Computed values

We ran r2SCAN+rVV10 on Cr4BC (P4/mbm, #127) (periodic 2/2 multilayer) and found that its calculated band gap is 0.00 eV.

We ran HSE06@PBE on a 2D sheet of WSTe (bilayer, parallel stacking, S over W) and found that its calculated band gap is 0.61 eV.

We ran B3LYP on Hg5ZnSeSTe4 (P3m1) (1 + 1 superlattice) and found that its calculated band gap is 0.44 eV.

We ran r2SCAN-L on ZrNi2SiGe (P4/mmm) (2 + 2 superlattice) and found that its calculated band gap is 0.00 eV.

We ran HISS on Fe3CuBi4Te4 (Pm, #6) (remark: not the ground state) and found that its calculated band gap is 0.00 eV.

When MoWCr4 (F-43m, #216) (periodic 1/1 multilayer) is calculated with vdW-DF-cx, the calculated band gap is 0.00 eV.

We ran DFT-LDA on a 2D sheet of GaTeSiAs and found that its calculated band gap is 1.00 eV.

When VMoNi4 (Pmmn, #59) (periodic 2/2 multilayer) is calculated with HSE12s, the calculated band gap is 0.00 eV.